crystal, space group, case, method, remark, result
single Re atom on free-standing graphene with a C monovacancy, -, at its adsorption site, r2SCAN+rVV10, this method missed its lab check, absolute out-of-plane displacement from the sheet mid-plane 1.35 angstrom
amorphous SiO2 with a surface OH density of 4.1 nm⁻², -, "band of the O-H stretch of OH bonded to Si (one mode per cell) at the reacting site after the step O-H* + O-MoCl4* → (O)2MoCl3* + HCl (earlier: MoCl5 binds at O-H and loses Cl as HCl), slab model with a cell area of 1.5 nm²", rev-vdW-DF2, "such values missed their lab check in r2SCAN+rVV10; one small patch, and a learned potential made the glass; the product may have lower forms", harmonic frequency ω 3715 1/cm
clean Mo(110), -, "one impact of a neutral 25 eV H atom, θi = 0° from the normal, aim point 0.1 Å off the topmost Mo, impact parameter b = 0.10 Å (top Mo) and 1.47 Å (Mo, 2.1 Å deep), T_slab = 0 K, depth = 0 at the topmost host atom, positive downward", r2SCAN molecular dynamics, "one trajectory, not a mean; leaves out the loss to the electrons, which may be larger", projectile depth at 5.2 fs -1.78 angstrom; projectile depth at 6.1 fs -2.38 angstrom
(0001)-oriented wurtzite Al0.67Sc0.33N between shorted (111)-oriented platinum electrodes, -, "12 cation planes thick, ordered alloy with zigzag chains of the rarer cation, fcc Pt strained to fit the film, abrupt single-domain model, at the interface that the polarization points toward", r2SCAN+rVV10, not checked against measurements, d_int (last cation plane of the film to first plane of the electrode) 2.41 angstrom; buckling Δz of the first electrode plane 0.08 angstrom; Bader charge per unit area of the electrode half nearer the interface -5.27 e/nm²; mean Bader charge on the outermost nitrogen atoms of the film -2.18 e; Δz_max of the film's N beyond its outermost cations -0.46 angstrom
a-InGaZnO (In:Ga:Zn = 2:1:1), -, "O atom (bonded to 2 In, 1 Ga and 1 Zn; 3.42 Å from the defect) at an O vacancy (charge 0; the missing O was bonded to 2 In, 1 Ga and 1 Zn; nearest metals Zn at 1.4 Å, In at 2.3 Å, In at 2.4 Å, Ga at 2.4 Å and Zn at 3.5 Å)", HSE06 on r2SCAN geometries, such values missed their lab check; a learned potential made the glass; it may ionize in a larger cell, ¹⁷O NMR quadrupolar coupling parameter C_Q -2.51 MHz
clean Ru(0001), -, "etch step SF6(g) → 3 F (each on 1 Ru) + SF3 (near the surface, with no covalent bond to it), where the SF3 is held as a cation (SF6 breaking its S-F bond), in-plane supercell area: 1.01 nm2", transition-state theory on RPBE//r2SCAN+rVV10, not checked against measurements, log10 of the rate per empty site in s⁻¹ for gas-phase reactant at 1 Torr crossing the barrier at 250 °C -2.5; log10 of the rate per empty site in s⁻¹ for gas-phase reactant at 1 Torr crossing the barrier at 600 °C 0.2
gas-phase reaction BiH2(NiPr2) → BiH + HNiPr2, -, -, PBE0-D3(BJ), not checked against measurements; the products need a change of spin, "one-step activation enthalpy at 298 K 121.9 kJ mol⁻¹; ΔS^‡ for one step at 298 K, 1 bar -4 J/(mol K)"
non-crystalline InGaZnO4 formed by cooling at 270 kelvin per picosecond, -, "mean spectrum of 32 random O atoms, no defects, spectrum broadened by 1 eV and calibrated in energy to the experimental ZnO peak", r2SCAN with half a core hole, such values missed their lab check; a learned potential made the glass, O K-edge absorption threshold (taken at a cross-section of 0.25 Mb) 531.75 eV; center of gravity of the O K-edge absorption from 528 to 548 eV 538.74 eV; energy position E_max of the only O K-edge XAS maximum 535.7 eV
gas-phase reaction RuCpEt(CO)2 + HF → RuEtF(CO)2 + CpH, -, -, PBE0-D3(BJ), not checked against measurements, reaction enthalpy at 298 K 149.5 kJ mol⁻¹; entropy of reaction at 298 K and 1 bar 54 J/(mol K)
c-boron nitride, -, "C_i migration, path: the lowest for long-range travel, charge 0", r²SCAN, not checked against measurements, activation energy for migration 1.83 eV
Si dangling bond (Si₂O back-bonds) near the interface of SiO2 with Si0.75Ge0.25(001) strained to the Si lattice, -, at a depth of 0.8 Å in the Si0.75Ge0.25 from interface 2, HSE, one site in one model, "integrated spin density in charge state +1 0.00 Bohr magnetons; shortest bond distance from the Si atom, to a neighbouring O, charge state +1 1.59 angstrom; IAO atomic charge of Si for the defect in charge state +1 0.89 e"
"β-Si3N4(0001) (6.0 NH2/nm², 6.0 NH/nm²)", -, "surface N atom (bonded to 2 Si, and to Hf of the adsorbate; 1.4 Å below the adsorbate-free surface's top heavy atom) beside the adsorbed product of the step Hf-N-H* + SiH2I2 → Hf-N-SiH2I* + HI (earlier: HfCl4 binds at N-H and loses Cl as HCl, then NH3 replaces the grafted group's Cl with NH2, releasing HCl (three times)), areal coverage of 0.67 per square nanometer", HSE06 ΔSCF on r2SCAN+rVV10 geometries, "its lab check passed, but had no case like this; the product may have lower forms", binding energy Eb of the nitrogen 1s level with respect to the vacuum level of the surface without adsorbates (calibrated to one measured line) 399.63 eV; N 1s binding energy shift relative to the substrate peak -0.81 eV
one Pd atom on free-standing pristine monolayer InSe, -, -, rev-vdW-DF2 on r2SCAN+rVV10 geometries, the same calculation in r2SCAN+rVV10 missed its lab check, "E_ads at the most favorable site, referenced to the isolated atom, positive for binding 3.78 eV; relative energy of the permeation transition state (reference: isolated atom) -2.46 eV"
"m-HfO2(-111) surface with mixed hydroxylation, 2.3 bridging and 2.3 terminal OH per nm²", -, "reaction O-H* + MoO2Cl2 → O-MoO2Cl* + HCl (first ligand exchange), 1.31 nm² simulation cell", HSE06-D3(BJ)//r2SCAN+rVV10, not checked against measurements, "ΔE_ads before reaction (negative if bound) -2.36 eV; net reaction energy including product desorption, from separated reactants to separated products -1.42 eV; ΔE_rxn from the separated reactants to the separated products, at the most favourable site found -1.87 eV; energy change from separated reactants to products still adsorbed on the surface -2.04 eV; desorption energy of the gas-phase product 0.62 eV"
the reaction 2 TaI5(g) + 11 Al(CH3)3(g) → Ta2Al(s) + 10 Al(CH3)2I(g) + 13 CH3(g), -, -, ωB97M-V with measured sublimation enthalpies and rev-vdW-DF2's formation energy of the solid, this method missed its lab check, ΔrH(298 K) 15.89 eV
gaseous c-C5F10⁻, -, "doublet, anion of: decafluorocyclopentane", ωB97X-D3(BJ), -, ZPE correction 1.504 eV
interstitial H near the interface of SiO2 on Si(001) under 1.5% biaxial compression, -, "8.3 Å into the Si from interface 1, bonded to 2 Si at charge +1, bonded to 1 Si at charge -1", HSE, one site in one model; a metastable level; this method missed its lab check, Fermi level above the amorphous SiO2 VBM at which charge states 0 and -1 have equal formation energy 4.06 eV; depth of the (0/-1) defect level below the conduction band edge of amorphous SiO2 3.41 eV
antiparallel bilayer of WSe2 in AbA CbC stacking, -, "stacking listed bottom to top, anions in uppercase", HSE06-D3(BJ) on r2SCAN+rVV10 geometries, "not checked against measurements; sensitive to the layer spacing, which this method didn't relax", relative stacking energy (AbA BaB set to zero) 37.67 meV per unit cell
hafnium orthosilicate, "I4_1/amd, tetragonal", "La at the Hf position, lowest-energy configuration for each charge state", HSEsol, not checked against measurements, "relaxation volume at charge -1, Fermi level at the top of the valence band 17.4 Å^3; charge-state -1 relaxation volume, Fermi level pinned to the conduction band edge 13.8 Å^3; rate of change of the formation energy with equibiaxial tensile strain in (001), charge -1, Fermi level at the top of the valence band -364 meV/%; strain derivative of the defect formation energy under uniaxial tension along [100], charge state -1, Fermi level at the VBM -172 meV/%"
wurtzite AlN with Be on 12.5% of the cation sites and Si on 12.5% of the cation sites, -, "stress-free, one quasi-random Al36Be6Si6N48 cell", r2SCAN+rVV10, -, "average Born dynamical charge of Al transverse to the c axis 2.55 e; mean Z*∥(Al), parallel to c 2.72 e; average Born dynamical charge of Si transverse to the c axis 3.09 e; mean Z*∥(Si), parallel to c 3.27 e; average Born dynamical charge of Be transverse to the c axis 1.79 e; mean Z*∥(Be), parallel to c 1.84 e"
monoclinic ZrO2(-111) hydroxylated to 4.5 bridged OH groups/nm², -, "Cl atom (bonded to Zr of the surface; accepting an H bond from O) of reacted SiHCl3 (split into Cl2HSi (on O and Zr) and Cl (on Zr)), areal coverage of 0.75 per square nanometer", PBEsol ΔSCF on r2SCAN+rVV10 geometries, not checked against measurements; other products may be lower, Cl 2p3/2 core-level shift with respect to Si-bound Cl in gaseous SiHCl3 -3.45 eV
perovskite SrTiO3, -, "(111) film at +1% biaxial strain, space group Cc, pseudocubic axes a ≤ b ≤ c, single domain at 0 K and fixed strain", LDA, "the same calculation in r2SCAN+rVV10 missed its lab check; functionals disagree on how polar it is; seems to include a switch that may be irreversible; the cell is polar, so this may be a frozen ferroelectric's response; omits the quantum motion that keeps real SrTiO3 non-polar", effective dielectric constant perpendicular to the film plane over a ±1 MV/cm field range 297; out-of-plane polarization change ΔP⊥ under a field of 1 MV/cm applied in the stiffer sense 21.96 μC/cm2; stored energy density at an out-of-plane field of 1 MV/cm in the stiffer direction 5.38 J/cm³
"one Mn atom on free-standing monolayer 1T-HfSe2 with two Se vacancies, one in each face and as close as they can be", -, at the transition state for passing through, r2SCAN+rVV10, the top is a crossing of two electronic states, "absolute out-of-plane displacement from the sheet mid-plane 0.03 angstrom; QB(Mn) 0.37 e; d_min(Mn–Se) 2.54 angstrom; d_min(Mn–Hf) 2.82 angstrom; deformation energy, E_def, of the 2D sheet 0.94 eV"
gas-phase dissociative ionization e⁻ + ZnEt2(OMe2) → ZnEt(OMe2) + C2H5⁺ + 2 e⁻, -, -, ωB97M-V//ωB97X-D3(BJ), not checked against measurements, thermochemical onset at 0 K 10.92 eV
AlN, P63mc, "ordered alloy with B on 1 of 2 Al sites, wurtzite structure, neutral AlBN2 cell of symmetry P3m1, B fills whole (0001) planes, in tension along [0001], other stresses relaxed", RPBE, -, true stress σ at a tensile strain of 14.1% 49.8 GPa; true stress σ at a tensile strain of 15% 49.7 GPa; true stress σ at a tensile strain of 16.2% 48.4 GPa; true stress σ at a tensile strain of 17.5% 46.3 GPa
silicon (100)-(2×1) with a single fluorine on each dimer atom, -, "etch step (*Si)2(*SiF)SiF + F2(g) → (*Si)(*SiF)SiF2 + *SiF (F2 breaking the Si-Si back bond), in-plane supercell area: 1.18 nm2", HSE06-D3(BJ)//r2SCAN+rVV10, not checked against measurements, reaction energy relative to the separated reactants -6.89 eV
gas-phase ion-pair formation e⁻ + AlMe2(PH3) → AlMe(PH3)⁺ + CH3⁻ + e⁻, -, -, CCSD(T)//ωB97X-D3(BJ), not checked against measurements, thermochemical onset at 0 K 8.78 eV
gas-phase ion-pair formation e⁻ + GeF4(NHMe2) → GeF3(NHMe2)⁺ + F⁻ + e⁻, -, -, B2GP-PLYP-D3(BJ)//ωB97X-D3(BJ), not checked against measurements, thermochemical onset at 0 K 8.38 eV
bare TiN(100) slab, -, "reaction Mo(MeCp)(CO)2(NO) → Mo(MeCp)(CO)(NO)* + CO* (Mo(MeCp)(CO)2(NO) = dicarbonyl(methylcyclopentadienyl)(nitrosyl)molybdenum), 1.16 nm² periodic slab model", rev-vdW-DF2//r2SCAN+rVV10, r2SCAN+rVV10 missed its lab check on barriers, barrier height measured from the adsorbed state 1.01 eV; apparent activation energy relative to the separated reactants -1.27 eV
interstitial H in the HfO2/Si(001) interface region, -, "0.9 Å into the Si from interface 1, the upper (001) face of Si against HfO2, bonded to 1 O at charge +1, bonded to 1 Si at charge -1", HSE, one site in one model; its depth differs with its charge, "integrated spin density in charge state +1 0.00 Bohr magnetons; shortest bond distance from the H atom, to a neighbouring O, charge state +1 0.969 angstrom; IAO atomic charge of H for the defect in charge state +1 0.38 e"
single Cu adatom on the Ta_0.75Ir_0.25 top layer of Ta(110), -, -, transition-state theory on RPBE with r2SCAN+rVV10's prefactor, not checked against measurements; the added element's arrangement is assumed, single-path hopping rate in the most favorable direction at 25 °C 380000 s⁻¹; single-path hopping rate in the most favorable direction at 100 °C 8.6e+06 s⁻¹; single-path hopping rate in the most favorable direction at 250 °C 2.9e+08 s⁻¹; single-path hopping rate in the most favorable direction at 400 °C 2.1e+09 s⁻¹
reaction Ir(MeCp)(chd)(g) + 6 N2H4(g) → Ir(s) + 12 HCN(g) + 27/2 H2(g), -, "chd: 1,3-cyclohexadiene", RPBE//rev-vdW-DF2, "this method missed its lab check, putting depositions too far uphill", electronic energy of reaction 11.31 eV; Gibbs free energy of reaction at 200 °C and 1 bar partial pressure of each gas -4.96 eV; Gibbs free energy of reaction at 300 °C and 1 bar partial pressure of each gas -7.57 eV; Gibbs free energy of reaction at 400 °C and 1 bar partial pressure of each gas -10.22 eV